Calculated properties

r2SCAN+rVV10 run on a-SiO2 (4.1 OH/nm²), reaction O-[C5H15N2Si]* + HfCl4 → O-HfCl3* + [C5H15N2Si]Cl at a full inhibitor layer of tris(dimethylamino)(methyl)silane (bound by SiMe(NMe2)3 + H* → SiC5H15N2* + C2H7N; 1.4 per nm²), less one molecule per cell,, 1.45 nm² cell (remark: one patch of a glass that a learned potential made; the slab has a lower form) finished: reacting Si-Cl distance at the transition state = 2.32 Å, reacting Hf-O distance at the transition state = 2.19 Å, reacting Si-O distance at the transition state = 1.95 Å, reacting Hf-Cl distance at the transition state = 2.61 Å
r2SCAN run on amorphous InGaZnO4 of low density (4.75 g/cm³), O atom (bonded to 2 Ga and 1 Zn; 3.24 Å from the defect) at interstitial H (charge +1; as a hydroxyl; nearest metals Ga at 2.4 Å, In at 2.6 Å, Zn at 2.8 Å, Ga at 3.2 Å and Zn at 3.3 Å) (remark: not checked against measurements; a learned potential made the glass; without the cell's charged background, about 0.2 eV higher per unit of positive charge; with the core hole its sign may differ) finished: initial-state O 1s binding-energy shift (relative to its element's mean in the defect-free film) = -0.44 eV, initial-state O 1s binding-energy shift (relative to the same atom without the defect) = 0.32 eV
PBEsol + Landauer transport run on Cu at the (20-21)[1-210] symmetric tilt grain boundary in hcp Ru, substituting for Ru, 1.39 solute atoms per nm² (remark: the same calculation in r2SCAN missed its lab check on pure metals' clean boundaries; may not be converged) finished: specific resistance added to the clean boundary's = 0.068 fΩ m², specific resistance = 0.540 fΩ m², mean electron reflection probability = 44.6 %, Landauer conductance per area = 0.8272 ×10¹⁵ S/m²
transition-state theory on HSE06-D3(BJ)//r2SCAN+rVV10 with a CCSD(T) cluster correction run on hydrogen-passivated Si(100)-2×1 surface with one H bonded to each dimer Si atom, reaction Si-H* + SiHCl3 → Si-Cl* + SiH2Cl2 (ligand's swap with surface hydrogen), 1.18 nm² cell (remark: not checked against measurements) finished: log10 of the rate of crossing the barrier in s⁻¹ (from the gas at 1 Torr, per free site, 100 °C) = -18.5, log10 of the rate of crossing the barrier in s⁻¹ (from the gas at 1 Torr, per free site, 200 °C) = -14.3, log10 of the rate of crossing the barrier in s⁻¹ (from the gas at 1 Torr, per free site, 300 °C) = -11.5, log10 of the rate of crossing the barrier in s⁻¹ (from the gas at 1 Torr, per free site, 400 °C) = -9.5, log10 of the rate constant of crossing the barrier in s⁻¹ (from the adsorbed state, 100 °C) = -12.1, log10 of the rate constant of crossing the barrier in s⁻¹ (from the adsorbed state, 200 °C) = -6.9
a collision-limit estimate on PBE0-D3(BJ) run on gas-phase reaction ZrCl3(NHEt) → ZrCl3 + NHEt (remark: not checked against measurements) finished: log10 of an upper bound on the high-pressure rate constant in s⁻¹ (200 °C) = -23.9, log10 of an upper bound on the high-pressure rate constant in s⁻¹ (300 °C) = -16.5, log10 of an upper bound on the high-pressure rate constant in s⁻¹ (400 °C) = -11.2
optB88-vdW//rev-vdW-DF2 run on SiCl2CH3 adsorbed on W(110) (remark: the same calculation in rev-vdW-DF2 missed its lab check) finished: formation energy (against CH4(g), SiH4(g), HCl(g) and H2(g)) = -3.47 eV
r2SCAN run on P at the Σ5 (310)[001] symmetric tilt grain boundary in fcc Ir, most stable interstitial site, one solute atom per 0.94 nm² (remark: this method missed its lab check) finished: segregation energy from a substitutional site in bulk Ir (negative if bound) = -2.36 eV
HSE06 on r2SCAN geometries run on amorphous In-Ga-Zn oxide (In:Ga:Zn = 3:2:1), Ga atom (bonded to 4 O; 3.25 Å from the defect) at interstitial H (charge -1; as H on metal; nearest metals In at 1.7 Å, Zn at 2.8 Å, In at 3.1 Å, Ga at 3.2 Å and Ga at 3.2 Å) (remark: such values missed their lab check; a learned potential made the glass; usually not the lowest form at this charge) finished: quadrupole coupling C_Q of ⁷¹Ga = -10.4 MHz
r2SCAN+rVV10 run on hydrogen-passivated Si0.5Ge0.5(100)-2×1 surface with a single H bonded to every dimer atom, etch step (*Ge)2SiH2 → the surface without it + SiH2(g) (SiH2 leaving; once the site has reacted with 1 H2), at the Si that starts bonded to H at 1.49, H at 1.49, Ge at 2.38 and Ge at 2.38 Å, whose 2.38 Å bond breaks, 1.22 nm² cell (remark: one random arrangement of the alloy) finished: zero-point correction to the reaction energy (to the separated products) = -0.19 eV
HSE06-D3(BJ)//r2SCAN+rVV10 run on hydroxylated monoclinic ZrO2(-111), with 4.5 bridging OH per nm², reaction [C4H10O3P]H* + Hf(NMe2)4 → [C4H10O3P]Hf(NMe2)3* + HNMe2 (Hf(NMe2)4 = tetrakis(dimethylamido)hafnium) at a full inhibitor layer of butylphosphonic acid (bound by BuPO3H2 + OH* → PC4H10O3* + H2O; 4.5 per nm²), 1.33 nm² cell (remark: not checked against measurements; an unconfirmed saddle; the reference layer relaxed to a lower form) finished: transition-state energy (relative to the separated reactants) = -0.29 eV, activation barrier (from the adsorbed state) = 0.45 eV
ωB97M-V/C-PCM//B3LYP-D4 run on aqueous-phase reaction of OH⁻ with Si(OH)3-SiH3 (Si cluster model) that breaks the Si-Si bond, 1 further explicit water, etchant at 1 mol/L, associative path (remark: this method missed its lab check; with so few waters the separated reactants lie too high, so the etchant seems too reactive) finished: Gibbs energy barrier at 25 °C (largest rise from the reactants or any minimum reached first) = 41.4 kJ/mol, log10 of the Eyring rate per bond in s⁻¹ (25 °C, 1 mol/L of etchant) = 5.5
PBEsol ΔSCF on r2SCAN+rVV10 geometries run on hydroxylated α-Al2O3(0001), with 15.3 bridging OH per nm², surface O atom (bonded to Al, and to W of the adsorbate; 0.5 Å above the adsorbate-free surface's top heavy atom) beside the adsorbed product of the step O-H* + WF6 → O-WF5* + HF, coverage 0.73 per nm² (remark: its lab check passed, but had no case like this; the product may have lower forms) finished: core-level O 1s binding energy (from the vacuum level of the adsorbate-free surface, calibrated to one measured line) = 535.76 eV, core-level O 1s binding-energy shift (relative to the substrate's own line) = 1.41 eV
rev-vdW-DF2 run on Hf(NMe2)4 adsorbed on bare TiN(100), coverage 0.86 per nm², intact finished: shortest bond from adsorbate Hf to surface N = 2.31 Å
PBEsol run on a (110) superlattice of perovskite SrTiO3 and SrZrO3, 1 and 1 cation planes in turn, stress-free, space group P21, pseudocubic axes a ≤ b (remark: the same calculation in r2SCAN+rVV10 missed its lab check; the cell is polar, so this may be a frozen ferroelectric's response; omits the quantum motion that keeps real SrTiO3 non-polar) finished: soft-mode frequency along a = 92 cm-1, soft-mode frequency along b = 92 cm-1, soft-mode frequency along c = 129 cm-1, soft-mode share of the ionic permittivity along a = 0.14, soft-mode share of the ionic permittivity along b = 0.12, soft-mode share of the ionic permittivity along c = 0.11
ωB97M-V//r2SCAN+rVV10 run on α-AlF3(01-12) with one extra AlF3 formula unit, reaction Al* + 3 F* + 2 SiI4(g) → AlFI2(g) + 2 SiFI3(g) at the added Al atom (originally bonded to 5 F), 1.92 nm² cell (remark: r2SCAN+rVV10 missed its lab check on which materials etch) finished: overall reaction energy per atom removed = 2.82 eV
PBE0-D3(BJ) run on gaseous Te(SMe)2 finished: dipole moment = 0.49 D, HOMO energy = -6.42 eV, theoretical HOMO-LUMO gap = 5.07 eV, zero-point energy = 205.0 kJ/mol, standard entropy at 298 K = 393 J/(mol K), harmonic wavenumber of the strongest infrared band = 3058 cm-1
r2SCAN run on oxygen-containing [1-10] symmetric tilt boundary Σ11(113) in bcc molybdenum, interstitial, 1.01 solute atoms per nm² finished: shortest O-Mo distance = 2.05 Å, Bader charge of the O solute = -1.24 e, expansion normal to the boundary, relative to the clean one = 0.04 Å
r2SCAN run on baddeleyite-type hafnium dioxide, nitrogen on the oxygen site adjacent to an oxygen vacancy, charge +3, on the O site with 3 Hf at 2.04 to 2.14 Å (remark: such values missed their lab check) finished: initial-state O 1s binding-energy shift from the perfect crystal (one atom 2.2 Å from the defect's centre) = 2.22 eV, initial-state O 1s binding-energy shift from the perfect crystal (one atom 2.3 Å from the defect's centre) = 1.01 eV, initial-state O 1s binding-energy shift from the perfect crystal (one atom 2.7 Å from the defect's centre, the lower in value of 2 sorts there) = 0.47 eV, initial-state O 1s binding-energy shift from the perfect crystal (one atom 2.7 Å from the defect's centre, the higher in value of 2 sorts there) = 0.65 eV, initial-state O 1s binding-energy shift from the perfect crystal (one atom 2.9 Å from the defect's centre) = 1.02 eV, initial-state O 1s binding-energy shift from the perfect crystal (one atom 3.0 Å from the defect's centre) = 0.48 eV
optB88-vdW//r2SCAN+rVV10 run on AlN(0001), with NH2 on three in four of the top Al atoms and NH3 on the rest, reaction Mo(PhEt)2 → Mo(PhEt)* + PhEt (Mo(PhEt)2 = bis(ethylbenzene)molybdenum), 1.00 nm² cell (remark: r2SCAN+rVV10 missed its lab check on barriers; a lower path may exist; a structure isn't fully relaxed; from a constrained structure, not a true saddle; the polar slab has an unscreened field) finished: transition-state energy (relative to the separated reactants) = 0.30 eV
r2SCAN ΔSCF run on amorphous In-Ga oxide (In:Ga = 1:5), O atom (neighbours Ga at 1.93 Å (which has 6 O), Ga at 1.99 Å (5 O), Ga at 2.16 Å (5 O), Ga at 2.20 Å (3 O); 2.96 Å from the defect) at an O vacancy holding one H (charge -1; as H on metal; the missing O was bonded to 1 In and 3 Ga; nearest metals Ga at 1.5 Å, Ga at 2.1 Å, Ga at 2.1 Å, In at 2.3 Å and In at 3.5 Å) (remark: not checked against measurements; a learned potential made the glass; metals trap two of the electrons, and in HSE06 such forms are almost never as stable as charge +1; without the cell's charged background, about 0.2 eV higher per unit of positive charge) finished: core-level O 1s binding-energy shift (relative to its element's mean in the defect-free film) = -0.25 eV
LDA run on rutile TiO2, (101) film at -3% biaxial strain, space group P21/c, the ideal rutile cell's axes (remark: the same calculation in PBEsol on the r2SCAN+rVV10 structure missed its lab check) finished: optical permittivity along a = 7.71, optical permittivity along b = 7.55, optical permittivity along c = 8.73
HSE06 on r2SCAN geometries run on InP (F-43m) with Si on 3.7% of the In sites (7.3×10²⁰ cm⁻³), periodic array of neutral dopants, at the undoped r2SCAN+rVV10 lattice, no spin-orbit coupling (remark: not checked against measurements) finished: shift on doping of the lowest level into which the conduction band edge splits = -0.261 eV, spectral weight of the lowest level into which the conduction band edge splits = 80 %, shift on doping of the second-lowest level into which the conduction band edge splits = 0.492 eV, spectral weight of the second-lowest level into which the conduction band edge splits = 19 %
ωB97X-D3(BJ) run on gas-phase silyl group transfer between TiCl4 and SiHCl3 producing Ti(SiCl3)Cl3 and HCl finished: activation entropy at 298 K and 1 bar (from separated reactants, singlet path) = -149.8 J/(mol K), zero-point contribution to the activation enthalpy (from separated reactants, singlet path) = -6.6 kJ/mol
PBEsol on r2SCAN geometries run on copper [Fm-3m], W_Cu at the (111) intrinsic stacking fault (remark: not checked against measurements) finished: segregation energy (on the site nearest the fault plane, negative if bound) = 0.056 eV, segregation energy (on the lowest site near the fault, negative if bound) = -0.017 eV